First-principles data

According to r2SCAN+rVV10, the reaction C2H5O* → C2H5* + O* at a full inhibitor layer of ethanol (bound by EtOH → C2H5O* + ½ H2; 5.4 per nm²) on bare Co(0001) (1.47 nm² cell) has a Bader net atomic charge of the reacting Co at the saddle point of 0.23 e, a Bader net atomic charge of the reacting C at the saddle point of 0.01 e and a Bader net atomic charge of the reacting O at the saddle point of -0.99 e.